Simulation summary

two-atom system of uncharged Ti and Br in free space, lowest electronic state found, relative to the separate atoms; scalar-relativistic CCSD(T) (remark: not checked against measurements); interatomic potential energy U(r) at r = 0.9 Å 188.6 eV; interatomic potential energy U(r) at r = 1 Å 121.3 eV; interatomic potential energy U(r) at r = 1.1 Å 79.16 eV; interatomic potential energy U(r) at r = 1.2 Å 52.28 eV; interatomic potential energy U(r) at r = 1.3 Å 33.96 eV; interatomic potential energy U(r) at r = 1.4 Å 21.44 eV
two-atom system of uncharged Re and Hg in free space, lowest electronic state found, relative to the separate atoms; scalar-relativistic PBE0 (remark: not checked against measurements); interatomic potential energy U(r) at r = 0.45 Å 7875.3 eV; interatomic potential energy U(r) at r = 0.5 Å 5488.1 eV; interatomic potential energy U(r) at r = 0.6 Å 2816.5 eV; interatomic potential energy U(r) at r = 0.7 Å 1562.7 eV; interatomic potential energy U(r) at r = 0.8 Å 905.5 eV; interatomic potential energy U(r) at r = 0.9 Å 542.0 eV
two-atom system of uncharged Al and K in free space, lowest electronic state found, relative to the separate atoms; scalar-relativistic MP2 (remark: not checked against measurements); interatomic potential energy U(r) at r = 0.4 Å 1165.4 eV; interatomic potential energy U(r) at r = 0.45 Å 844.6 eV; interatomic potential energy U(r) at r = 0.5 Å 624.4 eV; interatomic potential energy U(r) at r = 0.6 Å 366.3 eV; interatomic potential energy U(r) at r = 0.7 Å 234.1 eV; interatomic potential energy U(r) at r = 0.8 Å 160.3 eV
two-atom system of uncharged Na and Al in free space, lowest electronic state found, relative to the separate atoms; scalar-relativistic CCSD(T) (remark: not checked against measurements); interatomic potential energy U(r) at r = 1.4 Å 9.129 eV; interatomic potential energy U(r) at r = 1.5 Å 6.913 eV; interatomic potential energy U(r) at r = 1.6 Å 5.270 eV; interatomic potential energy U(r) at r = 1.8 Å 3.026 eV; interatomic potential energy U(r) at r = 2 Å 1.608 eV; interatomic potential energy U(r) at r = 2.2 Å 0.572 eV
an isolated pair of neutral S and Mo atoms, lowest electronic state found, relative to the separate atoms; scalar-relativistic CCSD(T) (remark: not checked against measurements); interatomic potential energy U(r) at r = 0.6 Å 718.4 eV; interatomic potential energy U(r) at r = 0.7 Å 443.0 eV; interatomic potential energy U(r) at r = 0.8 Å 280.9 eV; interatomic potential energy U(r) at r = 0.9 Å 177.6 eV; interatomic potential energy U(r) at r = 1 Å 110.7 eV; interatomic potential energy U(r) at r = 1.1 Å 69.46 eV
two-atom system of uncharged Cr and I in free space, lowest electronic state found, relative to the separate atoms; scalar-relativistic Hartree-Fock (remark: not checked against measurements); interatomic potential energy U(r) at r = 0.3 Å 8075.1 eV; interatomic potential energy U(r) at r = 0.35 Å 5462.8 eV; interatomic potential energy U(r) at r = 0.4 Å 3847.5 eV; interatomic potential energy U(r) at r = 0.45 Å 2790.5 eV; interatomic potential energy U(r) at r = 0.5 Å 2038.1 eV; interatomic potential energy U(r) at r = 0.6 Å 1108.1 eV
two-atom system of uncharged Sc and Sb in free space, lowest electronic state found, relative to the separate atoms; scalar-relativistic ωB97M-V (remark: not checked against measurements); interatomic potential energy U(r) at r = 0.25 Å 10958.2 eV; interatomic potential energy U(r) at r = 0.3 Å 7129.1 eV; interatomic potential energy U(r) at r = 0.35 Å 4806.8 eV; interatomic potential energy U(r) at r = 0.4 Å 3373.9 eV; interatomic potential energy U(r) at r = 0.45 Å 2450.1 eV; interatomic potential energy U(r) at r = 0.5 Å 1832.1 eV
an isolated pair of neutral O and Ag atoms, lowest electronic state found, relative to the separate atoms; scalar-relativistic PBE0 (remark: not checked against measurements); interatomic potential energy U(r) at r = 0.2 Å 7129.5 eV; interatomic potential energy U(r) at r = 0.25 Å 4422.8 eV; interatomic potential energy U(r) at r = 0.3 Å 2882.6 eV; interatomic potential energy U(r) at r = 0.35 Å 1972.9 eV; interatomic potential energy U(r) at r = 0.4 Å 1408.8 eV; interatomic potential energy U(r) at r = 0.45 Å 1032.0 eV